Simulation summary

Task: estimate the DFT-LDA result for YPtSb (F-43m).
Answer: orientationally averaged effective hole mass (harmonic average) 0.110 mₑ

Task: estimate the vdW-DF-cx result for Mg6PdIn2 (P-62m, hexagonal).
Answer: density of electronic states g(E) within roughly 0.2 eV on either side of the Fermi level 0.345 states/eV per atom

Q: What does GGA-PBEsol give for Cs2Rb2BeAs2 (R-3m, rhombohedral)?
A: The ΔH_f is -0.38 eV/atom.

Q: What does r2SCAN+D3(BJ) give for HgZn4STe4 (R3m)?
A: The ΔH_f is -0.49 eV/atom.